DFT results

According to DFT-HSE06, S substituting for Br in BaH2O7Br2 in C2/c (1 in 4) has a cell length a of 12.95 Å, a b of 8.087 Å, a c-axis lattice parameter of 9.050 Å, an average nearest-neighbor distance at the 3-coordinate dopant site of 1.471 Å and a relative change in volume per atom of -0.584 %.

According to HSEsol, the Sc2Pt5Zn (100) surface in Pbam (slab thickness = 8.3 Å) has a work function of 4.05 eV.